Simulation summary

| compound | system | functional | remark | Arrhenius activation energy of desorption of the gaseous product (250 °C) [eV] | log10 of the rate constant of desorption of the gaseous product in s⁻¹ (250 °C) |
|---|---|---|---|---|---|
| a-HfO2 (6.7 OH/nm²) | reaction O-H* + Hf(OiPr)4 → O-Hf(OiPr)3* + iPrOH (Hf(OiPr)4 = tetraisopropoxohafnium) at a full inhibitor layer of (dimethylamino)trimethylsilane (bound by SiMe3(NMe2) + H* → SiC3H9* + C2H7N; 2.5 per nm²), 1.19 nm² cell, gas at 10 Pa | transition-state theory on HSE06-D3(BJ)//r2SCAN+rVV10 | not checked against measurements; a surface atom is drawn up, over an unknown barrier; one patch of a glass that a learned potential made; with estimated vibrations | 0.48 | 12.7 |